First-principles data

| crystal | space group | system | theory | result |
|---|---|---|---|---|
| trigonal BeNiMn6Nb4 | P-3m1, no. 164 | (11-20)-oriented surface, no spin | DFT-PBEsol | surface energy 3.29 J/m2 |
| monoclinic V2MnMg6O9 | C2/m, no. 12 | - | r2SCAN+U | gain of a spin spiral over the lowest collinear order 2.5 meV per magnetic atom; twist of the spin spiral 449 ° per nm; period of the spin spiral 8 Å; angle from collinear of the spiral's nearest spins that turn 67 ° |
| triclinic NiAl3O8H4 | P-1, no. 2 | - | DFT-r2SCAN | volume 8.0 Å³/atom |
| trigonal Ru3Co | P-3m1, no. 164 | - | DFT-r2SCAN | formation energy 0.06 eV/atom |